We ran rev-vdW-DF2//r2SCAN+rVV10 on the reaction [C5H7O2]* + Ru(chd)(CO)3 → [C5H7O2]Ru(chd)(CO)2* + CO (Ru(chd)(CO)3 = tricarbonyl(1,3-cyclohexadiene)ruthenium) at a full inhibitor layer of acetylacetone (enol) (bound by Hacac + NH2* → C5H7O2* + NH3; 3.4 per nm²), less one molecule per cell, on a-Si₃N₄ slab terminated by NH₂ (4.3 nm⁻²) and NH (4.3 nm⁻²) (A = 1.16 nm² per cell) (remark: not checked against measurements; its edge-sharing tetrahedra may be unusually reactive; one patch of a glass that a learned potential made; the separated products may be too high; the slab has a lower form) and found that its reaction energy between isolated reactants and isolated products is 0.87 eV. When the decomposition of surface-bound CH₃C(C)CH₃ to surface-bound CH₃C(C)CH₂ and hydrogen adatom on Mo(110) is calculated with rev-vdW-DF2 (remark: this method missed its lab check), the activation barrier relative to the adsorbed reactant is 0.41 eV. We ran r2SCAN-D4//ωB97X-D3(BJ) on the gas-phase ligand exchange SiCl4 + Al(N(CH3)2)3 → SiCl3N(CH3)2 + Al(N(CH3)2)2Cl (remark: not checked against measurements) and found that its activation enthalpy at 298 K relative to the separated reactants on the singlet surface is 12.1 kJ/mol. When TiCl₄ on a clean Ge(111) slab with a (2×2) adatom–rest-atom structure (coverage 0.60 per nm², reacted: split into TiCl3 (on Ge) and Cl (on Ge), 1 Ti-Cl bond opened) is calculated with ωB97M-V//r2SCAN+rVV10 (remark: the same calculation in r2SCAN+rVV10 missed its lab check; other products may be lower), the adsorption energy of the reacted state relative to the gas-phase molecule (negative if exothermic) is -1.40 eV. When a substrate-free HfO₂ film 3 cation layers thick, cut parallel to the (100) plane of the antipolar Pbca crystal (pristine surface, indexed using lattice parameters 10.0, 5.2 and 5.0 Å) is calculated with one-shot HSE06 on r2SCAN+rVV10 orbitals and geometries (remark: not checked against measurements), the parent-crystal ΔE vs. bulk monoclinic (P21/c) is 56.9 meV per cation. When Pca2₁ HfO₂ with La on 3.12% and Ta on 3.12% of the cation sites (stress-free, single Hf₃₀LaTaO₆₄ special quasirandom structure, collective polarization reversal through the Pbcm intermediate with oxygen crossing the cation planes) is calculated with DFT (LDA) (remark: the same calculation in r2SCAN+rVV10 missed its lab check; real films switch at far lower fields), the intrinsic coercive field from the maximum slope of the switching path, forward is 19.0 MV/cm and the backward intrinsic coercive field (maximum-slope estimate from the switching path) is 20.4 MV/cm. We ran RPBE//rev-vdW-DF2 on the reaction SiHBr* → SiH* + Br* on W(110) (remark: not checked against measurements) and found that its ΔE of reaction with adsorbates at infinite separation is -0.75 eV. When an O atom (neighbours Ga at 1.80 Å (which has 4 O), Zn at 1.86 Å (4 O), In at 2.18 Å (6 O); 2.37 Å from the defect) at interstitial H (charge 0; as H on metal; nearest metals Zn at 1.9 Å, In at 2.7 Å, Ga at 2.9 Å, Ga at 3.2 Å and In at 3.2 Å) in amorphous InGaZnO₄ (a-InGaZnO₄) is calculated with LAK on r2SCAN geometries (remark: a learned potential made the glass; the structure isn't a minimum in HSE06; this form is never the stable one in HSE06), the Fermi contact coupling A_iso of ¹⁷O is -46.3 MHz, the smallest-magnitude principal component of the oxygen-17 hyperfine interaction is -21.4 MHz, the ¹⁷O hyperfine principal value (intermediate in magnitude) is -21.7 MHz and the largest-magnitude principal component of the oxygen-17 hyperfine interaction is -95.6 MHz. We ran RPBE on a single Rh adatom at an A step (with a square microfacet), with In in every second site of its edge, of Rh(111) (remark: the added element's arrangement is assumed) and found that its step-foot site energy referenced to the terrace is -1.020 eV. We ran r2SCAN on HSE06 geometries on the Si vacancy neighboring a H interstitial defect in low quartz (SiO₂) (charge +1, spin 1, about C1 symmetry, nucleus: O with 2 Si at 1.69 to 1.70 Å, part of the defect, 2.87 Å from the atom with the most spin) and found that its eQV_zz/h at the ¹⁷O nucleus is -7.48 MHz and its ∫(ρ↑ − ρ↓) dV over the atom's Voronoi cell is 0.001 electrons. When Sn-site Al in rutile SnO₂ (charge 0, spin 1/2, about C2v symmetry, nucleus: Sn with 6 O at 2.06 to 2.09 Å, 4.14 Å from the atom with the most spin, mean of 4 alike) is calculated with DD-PBE0 on HSE06 geometries (remark: the isotropic part lacks core polarization), the ¹¹⁹Sn isotropic hyperfine parameter is 11.2 MHz and the anisotropic ¹¹⁹Sn hyperfine coupling constant b (A∥ = a + 2b) is -0.39 MHz. We ran transition-state theory on r2SCAN+rVV10 on the etch step (*Si)2(*SiH)SiF + HCl(g) → (*Si)(*SiH)SiClF + *SiH (HCl breaking the Si-Si back bond) on Si(100)-(2×1), with one H on each dimer atom (1.18 nm² cell) (remark: this method missed its lab check on barriers) and found that its log10(rate/s⁻¹) per free site, from the gas at 1 Torr and 25 °C is -14.4, its log10(rate/s⁻¹) per free site, from the gas at 1 Torr and 250 °C is -6.9, its log10(rate/s⁻¹) per free site, from the gas at 1 Torr and 600 °C is -2.8, its lg(k/s⁻¹) at 25 °C, reactant already adsorbed is -8.8 and its lg(k/s⁻¹) at 250 °C, reactant already adsorbed is 0.2. When a Zn atom (neighbours O at 1.93, 1.94 and 2.12 Å; nearest metal In at 2.98 Å; 1.89 Å from the defect) at an O vacancy (charge +1; the missing O was bonded to 2 In, 1 Ga and 1 Zn; nearest metals Ga at 1.8 Å, Zn at 1.9 Å, In at 2.7 Å, In at 2.8 Å and Zn at 3.3 Å) in amorphous In-Ga-Zn oxide (In:Ga:Zn = 2:1:2) is calculated with DFT-r2SCAN (remark: a learned potential made the glass; this form is never the stable one in HSE06), the integrated s spin density within the atom's PAW sphere is 0.049 electrons, the p-orbital spin population in the atom's PAW sphere is 0.045 electrons and the local d spin magnetization in the PAW sphere is 0.003 electrons. We ran HSE06 ΔSCF on r2SCAN geometries on the metal atom (of those within 4 Å) whose 1s level changes most at an O vacancy (charge +2) in amorphous In-Ga-Zn-O (In:Ga:Zn = 2:1:1) (remark: not checked against measurements; a learned potential made the glass; without the cell's charged background, about 0.2 eV higher per unit of positive charge; some sites include a lasting rearrangement of the glass) and found that its site-averaged In 3d CLS in 4-fold oxygen coordination (6 sites, site BE minus mean In BE in the defect-free film) is 0.65 eV and its site-averaged In 3d CLS in 5-fold oxygen coordination (5 sites, site BE minus mean In BE in the defect-free film) is 0.50 eV. We ran r2SCAN molecular dynamics on the recoil ejection of GeH2 from the surface of Si₀.₅Ge₀.₅(100)-(2×1):H surface (initially one H per dimer atom) with HF added at a coverage of 2.4 nm⁻² (kick along the outward normal to the group GeH2 as a whole, which has 1 Ge-Si and 1 Ge-Ge bonds to the surface and whose Ge lies 2.98 Å below the highest atom, 1.22 nm² cell at 0 K, one trajectory after a recoil of 5.64 eV) and found that its maximum substrate atom displacement at the moment of GeH₂ escape is 0.52 angstrom. When V₂B₃ (Cmcm, No. 63) (J ⟂ [001] within the (100) surface plane, single crystal, Fuchs-Sondheimer-type diffuse surfaces with p = 0) is calculated with r2SCAN + a Boltzmann size-effect model (remark: not checked against measurements; its bulk resistivity comes from a calculation that missed its lab check), the square-wire resistivity at 295 K and 5 nm linewidth is 42.7 μΩ·cm, the square-wire resistivity at 295 K and 10 nm linewidth is 29.6 μΩ·cm and the square-wire resistivity at 295 K and 20 nm linewidth is 22.9 μΩ·cm.